DFT results

* CuHgTe2 [I-42d], (114) surface: r2SCAN+rVV10 surface energy γ 0.42 J/m^2
* MoLiRb2Cl6 [Fm-3m], (110) surface plane: r2SCAN+U+rVV10 surface energy γ 0.34 J/m^2